Computed values

formula & symmetry & case & method & remark & result \\
\hline
titanium vanadium oxide TiVO$_{4}$ & P2$_{1}$/m, No. 11 & (010) surface plane, 3.7 Å thick film & HSE06 hybrid DFT & - & EA 4.26 eV \\
molybdenum oxide MoO$_{2}$ & Fm-3m, No. 225 & (111) surface plane, 8.5 Å thick film & HSE06 hybrid DFT & - & ionization energy 6.12 eV \\
Y$_{5}$P$_{4}$S & I4/m, No. 87 & - & GGA-PBEsol & - & density of states within about 0.2 eV of the Fermi energy 0.175 states/eV per atom; Voigt–Reuss–Hill shear modulus 64.99 GPa; VRH Young's modulus 158.6 GPa; second-order elastic constant C$_{11}$ 210.4 GPa; second-order elastic constant C$_{12}$ 46.39 GPa; second-order elastic constant C$_{13}$ 26.43 GPa \\
L12 Pt$_{3}$In(111) & Pm-3m, No. 221 & 4.6 Å thick film & r2SCAN meta-GGA & - & work function Φ 4.98 eV \\
chromium nitride CrN & I4/m, No. 87 & W at the Cr position, 1 of 12 replaced & r2SCAN meta-GGA & - & unit-cell edge length a 7.585 Å; average distance from the impurity site to the 4 nearest atoms 1.978 Å; relative variation of the volume per atom 1.591 % \\
francium thallium aluminum fluoride Fr$_{2}$TlAlF$_{6}$ & Fm-3m, No. 225 & Zn at the Al position, 1 of 4 replaced & r2SCAN meta-GGA & - & unit-cell edge length a 9.108 Å; average distance from the impurity site to the 6 nearest atoms 2.008 Å; relative variation of the volume per atom -0.856 % \\
zinc hafnium tin oxide Zn$_{2}$HfSnO$_{6}$ & P2$_{1}$/c, No. 14 & - & LAK & - & electron effective mass m* 0.30 m0 \\
NaSnF$_{2}$Br(010) & P2$_{1}$/m, No. 11 & 4.0 Å thick film & MVS & - & EA 1.53 eV \\
Ba-Mg-Ag compound BaMgAg & P4/nmm, No. 129 & - & r2SCAN+SOC & - & cell volume per atom 31.9 Å3/atom \\
ZrTiSe$_{2}$Te$_{2}$ & P3m1, No. 156 & Br at the Te position (next to 3 Ti), 1 of 8 replaced & r2SCAN-L & - & density of states within about 0.4 eV of the Fermi energy 0.544 states/eV per atom \\
strontium gold silicide SrAu$_{3}$Si$_{2}$ & P-1, No. 2 & Al at the Si position (6-fold site), 1 of 8 replaced & GGA-PBEsol & - & density of states within about 0.4 eV of the Fermi energy 0.366 states/eV per atom \\
In$_{3}$GaAl$_{2}$As$_{2}$P$_{4}$ & Cm, No. 8 & - & GGA-PBEsol & - & heat of formation -0.33 eV atom⁻¹ \\
chalcopyrite AgAlTe$_{2}$ & - & - & PET-OMat-S (machine-learned potential) & - & heat of formation -0.37 eV atom⁻¹ \\
bismuth indium sulfide BiIn$_{3}$S$_{6}$ & P2$_{1}$/m, No. 11 & (010) surface plane, 7.7 Å thick film & DFT-LDA & - & calculated bandgap energy 1.14 eV \\
MgCo2P2 & I4/mmm & - & r2SCAN meta-GGA & - & density of states within about 0.4 eV of the Fermi energy 0.527 states/eV per atom \\
Mg-Ti-Ni compound Mg$_{3}$TiNi$_{4}$ & P4/mmm, No. 123 & (110) surface plane, 10.5 Å thick film & GGA-PBEsol & - & work function Φ 4.06 eV \\
Cd$_{2}$GeSe$_{4}$(101) & I-42m, No. 121 & 10.5 Å thick film & HSE06 hybrid DFT & - & calculated direct gap E$_{g}$,dir 2.693 eV \\
HfTiSnS6 & Cm & sheet, 1 layer & r2SCAN meta-GGA & - & EA 5.67 eV \\
barium lanthanum oxide Ba$_{3}$La$_{4}$O$_{9}$ & R3, No. 146 & S at the O position (site 3 of 3), 1 of 18 replaced & r2SCAN meta-GGA & - & unit-cell edge length a 6.405 Å; cell parameter along the c axis 27.32 Å; average distance from the impurity site to the 4 nearest atoms 2.981 Å; relative variation of the volume per atom 2.341 % \\
GaAl$_{2}$PSb$_{2}$ & Cm, No. 8 & - & r2SCAN+D3(BJ)-ATM & - & cell volume per atom 25.7 Å3/atom \\
Cu3NiV4O14 & P1 & - & HSE06 hybrid DFT & - & heat of formation -1.90 eV atom⁻¹ \\
KAcSeTe(11-20) & R3m, No. 160 & 7.0 Å thick film & r2SCAN meta-GGA & - & ionization energy 4.20 eV \\
Mo3W3Si2 & R32 & - & r2SCAN meta-GGA & - & ρ 12.65 g/cm3; ⟨d$_{NN}$⟩ 2.520 Å; unit-cell edge length a 6.928 Å; cell parameter along the c axis 8.484 Å; avg. distance from Mo to its 14 NNs 2.847 Å; avg. distance from W to its 14 NNs 2.846 Å \\
CuIrIn4 & P4/mmm & - & MS-PBEl & doubtful & mixing enthalpy with respect to Fm-3m IrIn$_{2}$ and Fm-3m CuIn$_{2}$ -9.592 meV per atom \\
barium selenide Ba$_{2}$Se$_{3}$ & Cmc2$_{1}$, No. 36 & neutral Se self-interstitial, Se-rich limit, 30-atom supercell & HSE06 hybrid DFT & - & E$_{f}$ -0.09 eV \\
In$_{2}$Ga$_{3}$PAs$_{4}$ & Imm2, No. 44 & - & r2SCAN meta-GGA & - & cell volume per atom 24.4 Å3/atom \\
Pd-Cu-Sn compound PdCuSn$_{4}$ & Fmmm, No. 69 & neutral missing Sn atom, pure-element reservoirs, 24-atom supercell & N12 & doubtful: it includes the strain energy of another functional's geometry & E$_{f}$ 1.20 eV \\
infinite-layer LaNiO$_{2}$ & - & Rh at the Ni position, 1 of 8 replaced & HSE06 hybrid DFT & - & density of states within about 0.4 eV of the Fermi energy 0.043 states/eV per atom; near-E$_{F}$ spin polarization 34.05 %; total magnetic moment per cell 6.821 μ_B; maximum atom-resolved spin moment 1.040 μ_B \\
ScHf5N6 & C2/m & - & r2SCAN meta-GGA & - & unit-cell edge length a 5.531 Å; b lattice parameter 9.596 Å; cell parameter along the c axis 5.529 Å \\
Yb-Ni-Ga compound YbNiGa & Pnma, No. 62 & (001) surface plane, 14.7 Å thick film & HSE06 hybrid DFT & - & work function Φ 2.51 eV \\
beta-LiSn & I41/amd & (001) surface, 17.1 Å film & optB88-vdW & - & work function Φ 3.83 eV \\
Pd-Ni compound PdNi$_{5}$ & P-62m, No. 189 & (10-10) surface plane, 11.3 Å thick film & HSE12s & - & calculated bandgap energy 0.00 eV \\